Simulation summary

When the band of the symmetric C-H stretch of CH3 bonded to O (one mode per cell) at the reacting site after the step O-H* + SiMe3(OMe) → O-SiMe2(OMe)* + CH4 on hydroxylated (101) face of α-cristobalite SiO2 with 4.9 OH nm⁻² present as single silanols (cell area 1.6 nm²) is calculated with rev-vdW-DF2 (remark: not checked against measurements; the product may have lower forms), the per-cell infrared absorption intensity for light polarized normal to the surface is 19 km/mol. We ran DFT (PBEsol) on the band of the O-H stretch of OH bonded to Ga (one mode per cell) at the reacting site before the step O-H* + WF6 → O-WF5* + HF on InGaZnO4 (amorphous, surface OH: 6.9 nm⁻²) (cell area 1.2 nm²) (remark: not checked against measurements; one small patch, and a learned potential made the glass; rough, from few k-points) and found that its absolute IR intensity A per cell (E ∥ surface, both directions summed) is 14 km/mol.